Computed values

SrCaTi2O6 (Fm-3m)
functional: AM05+U
remark: doubtful: the cell and its end members may not have kept one structure
alloy formation enthalpy from the Pm-3m parent compounds SrTiO3 and CaTiO3: 2.152 meV atom⁻¹